Calculated properties

r2SCAN+rVV10 run on Cl8CsPa2 [P-1, no. 2] finished: μ0M = 0.10 T